Computed values

According to r2SCAN molecular dynamics, one impact of a neutral 50 eV Ar atom on bare Mo(110) surface (75° off normal, 0 K slab, initial line of flight 1.83 and 1.43 Å from two Mo atoms of the top layer, depth z positive into the slab from the outermost host atom) (remark: one trajectory, not a mean) has an instantaneous separation r between the projectile and its nearest neighbour at 26 fs of 3.22 Å, an instantaneous separation r between the projectile and its nearest neighbour at 30.2 fs of 3.21 Å, an instantaneous separation r between the projectile and its nearest neighbour at 63.9 fs of 2.12 Å, an instantaneous separation r between the projectile and its nearest neighbour at 76.9 fs of 1.98 Å, an instantaneous separation r between the projectile and its nearest neighbour at 89.9 fs of 2.32 Å and an instantaneous separation r between the projectile and its nearest neighbour at 119.9 fs of 2.99 Å.